Calculated properties

PBEsol on HSE06 geometries run on monoclinic HfO2 (P21/c), Ta on Hf's site next to interstitial N, charge +1, spin 1/2, about C1 symmetry, nucleus: O with 2 Hf at 2.07 Å and 1 Ta at 2.09 Å, 2.61 Å from the atom with the most spin (remark: this charge is never the stable one; the sign means little, as η is near 1) finished: quadrupole coupling eQVzz/h of ¹⁷O = -1.25 MHz
PBEsol on HSE06 geometries run on corundum (Al2O3), Y(Al)-Zr(Al), charge 0, spin 1/2, about C3 symmetry, nucleus: O with 3 Al at 1.83 to 1.98 Å and 1 Zr at 2.05 Å, 2.05 Å from the atom with the most spin, mean of 3 alike (remark: the sign means little, as η is near 1) finished: quadrupole coupling eQVzz/h of ¹⁷O = 2.52 MHz
r²SCAN on HSE06 geometries run on monoclinic ZrO2 (P21/c), C on O's site next to Sc on Zr's site, charge +1, spin 1, on the O site with 3 Zr at a mean 2.09 Å, about C1 symmetry, nucleus: O with 1 C at 1.31 Å, 1 Sc at 2.18 Å and 2 Zr at 2.22 to 2.86 Å, 1.31 Å from the atom with the most spin finished: quadrupole coupling eQVzz/h of ¹⁷O = -5.57 MHz, net spin on the atom (in its Voronoi cell) = 0.265 electrons
r²SCAN on HSE06 geometries run on ordered Hf0.5Zr0.5O2 (Pc, No. 7), Sr(Hf)-Ta(Hf), polar orthorhombic phase, Hf and Zr in alternate (001) planes, charge 0, spin 1/2, about C1 symmetry, nucleus: O with 1 Hf at 2.08 Å, 1 O at 2.08 Å, 1 Zr at 2.10 Å and 1 Sr at 2.33 Å, with the most spin (remark: this charge is never the stable one) finished: quadrupole coupling eQVzz/h of ¹⁷O = -9.04 MHz, net spin on the atom (in its Voronoi cell) = 0.559 electrons